Computed values

LMBJ predicts that tetragonal Ag₃Zn₂F₇ (I4/mmm) (4 GPa) has a calculated electronic band gap of 4.11 eV.